When monoclinic Rh<sub>3</sub>V<sub>2</sub>O<sub>10</sub> (P2<sub>1</sub>/c) is calculated with PBEsol+DMFT at 600 K (remark: with its metals' d counts shifted unequally), the quasiparticle weight by DMFT is 0.79.